monoclinic Cs₂Mo₂O₇ (cesium dimolybdate) (#15)
functional: r²SCAN
net spin moment: 0.00 μB/atom